Simulation summary

Compound & Space group & Theory & Remark & Energy of mixing from Li3H3I2ClBr3 and Na3H3I2ClBr3 in the Cm structure [meV/atom] \\
\hline
Na2LiH3I2ClBr3 & No. 1 & PBEsol+D3 & doubtful: it includes the strain energy of another functional's geometry & 1.338 \\
NaLi2H3I2ClBr3 & P1 & PBEsol+D3 & doubtful: it includes the strain energy of another functional's geometry & 3.288 \\